First-principles data

[r2SCAN+rVV10] VRuNiSi3 (Pmm2, no. 25): density of states N(E) averaged over approximately EF ± 0.2 eV = 0.427 states/eV per atom
[PBEsol] OsReO6, 2D form, biaxial in-plane strain ε = +1.6%: density of states N(E) averaged over approximately EF ± 0.2 eV = 0.421 states/eV per atom, spin polarization near the Fermi level = 10.60 %, largest atomic spin magnetic moment = 0.548 Bohr magnetons, average in-plane stress (tensile positive) = 5.297 N/m
[PBEsol] CrAsSiO (Pmma, no. 51): computed band gap = 0.00 eV
[SCAN+rVV10] SrCa3O4 (Pm-3m, no. 221): formation energy per atom = -3.22 eV per atom
[LDA] CdI3 (C2) (remark: doubtful: it relaxed to a cell whose proportions differ from the given one's by over 8%): formation energy per atom = -0.86 eV per atom
[HSE06] TiV2Ga3 (Cmmm, no. 65): computed band gap = 0.00 eV
[PET-OMat-S (machine-learned potential)] CoIrNi4Zn2C2 (I4/mmm): formation energy per atom = -0.06 eV per atom
[PBEsol] Ta5B6 (Cmmm, no. 65): density of states N(E) averaged over approximately EF ± 0.4 eV = 0.254 states/eV per atom